DFT results

1. rhombohedral InGaMgSe4 (space group No. 160): r2SCAN calculated density 4.805 g/cm^3, ⟨dNN⟩ 2.524 Å, unit-cell parameter a 4.044 Å, unit cell dimension c 38.41 Å, average distance from the Se site to its first coordination shell 2.667 Å
2. As2O5 (space group C2/c): r2SCAN calculated density 4.839 g/cm^3, ⟨dNN⟩ 1.758 Å, unit-cell parameter a 12.10 Å, b 5.393 Å, unit cell dimension c 5.166 Å, angle between the a and c axes of the conventional cell 110.6 deg; vs experimental value: As2O5 (phase not stated): density = 4.32 g/cm³ (amorphous powder)
3. P2WO6 (space group C2/m): r2SCAN calculated density 4.310 g/cm^3, ⟨dNN⟩ 1.670 Å, unit-cell parameter a 16.29 Å, b 3.691 Å, unit cell dimension c 8.886 Å, angle between the a and c axes of the conventional cell 99.74 deg
4. LuGa2Al2 (space group I4/mmm): r2SCAN calculated density 6.677 g/cm^3, ⟨dNN⟩ 2.612 Å, unit-cell parameter a 4.059 Å, unit cell dimension c 11.12 Å, mean distance d_avg of the 16 nearest atoms from the Lu site 3.277 Å